Calculated properties

[rev-vdW-DF2] Si(100)-(2×1), with one OH and one H on each dimer, and every OH on the same side of the row, band of the O-H stretch of OH bonded to Si (one mode per cell) at the reacting site after the step O-H* + HfCl4 → O-HfCl3* + HCl, 1.2 nm² cell (remark: the product may have lower forms): harmonic frequency = 3655 cm-1
[DFT-PBEsol] SiO₂ (amorphous, surface OH: 4.1 nm⁻²), band of the Si-O stretch of O bonded to two Si (mixed with the O-Si stretch of SiH3 bonded to O; umbrella of SiH3 bonded to O; one mode per cell) at the reacting site before the step O-H* + O-SiH3* → (O)2SiH2* + H2 (earlier: SiH3(NiPr2) binds at O-H and loses NiPr2 as HNiPr2), 1.5 nm² cell (remark: such values missed their lab check in r2SCAN+rVV10; one small patch, and a learned potential made the glass): harmonic frequency = 1028 cm-1
[rev-vdW-DF2] otherwise H-covered Ge(110), band of the bend of SiH bonded to Ge (one mode per cell) at the reacting site after the step SiH3* → SiH* + H2(g) (at two bonded surface atoms (Ge-SiH3 and Ge-H)), 1.4 nm² cell (remark: the product may have lower forms): harmonic frequency = 513 cm-1
[RPBE at r2SCAN's lattice] beta-trisilicon tetranitride, (P_Si + P_Si) complex, charge -2, C1 symmetry, local vibrational mode: the highest of 4 found about its light atoms, mainly a stretch of N-P (remark: further local modes may be missing): harmonic vibrational frequency = 1263 cm-1
[DFT (r2SCAN)] sapphire (aluminum(III) oxide), (Zr_Al + C_O) complex, charge -1, C1 symmetry, local vibrational mode: the highest of 2 (remark: its lab check passed, but had no case like this): harmonic vibrational frequency = 1046 cm-1, harmonic frequency with ¹³C substituted for ¹²C at the defect C atom = 1012 cm-1
[r2SCAN+rVV10] hydroxylated monoclinic HfO2(-111), with 2.3 terminal OH, 2.3 bridging OH and 2.3 H2O per nm², band of the bend of OH bonded to Hf (3 modes per cell), 1.3 nm² cell (remark: such values missed their lab check in r2SCAN+rVV10): intensity-weighted mean harmonic frequency = 711 cm-1, harmonic freq. (deuterated, H → D) = 540 cm-1
[DFT-PBEsol] pristine Ru(0001), band of the C-H stretch of CH3 bonded to N (the 3rd highest in wavenumber of 5 such; one mode per cell) at the reacting site after the step Hf(NMe2)4 → Hf(NMe2)3* + NMe2*, 1.0 nm² cell (remark: such values missed their lab check in r2SCAN+rVV10; the product may have lower forms): harmonic frequency = 2751 cm-1